First-principles data

r²SCAN gives cubic Co1 Dy2 Ga6 in Fm3̄m, cubic a mean atomic volume of 17.5 Å³ per atom.